Calculated properties

PBEsol on rescaled r2SCAN geometries run on HfN (Fm-3m), Ar migration by the interstitial mechanism, at rest Ar takes a site of N and pushes that atom out (remark: not checked against measurements; the small cell strains the interstitial, raising its energy; the small cell strains the saddle, raising its energy) finished: 3D migration energy barrier E_m without zero-point correction = 1.74 eV, energy barrier to diffusion in 3D with zero-point vibrational energy from r2SCAN = 1.73 eV
r2SCAN+rVV10 on rescaled r2SCAN geometries run on zirconium nitride (Fm-3m), interstitial phosphorus diffusion, host N pushed off its site and replaced by P in the relaxed initial state (remark: not checked against measurements; the small cell strains the saddle, raising its energy) finished: 3D migration energy barrier E_m without zero-point correction = 2.96 eV, energy barrier to diffusion in 3D with zero-point vibrational energy from r2SCAN = 2.93 eV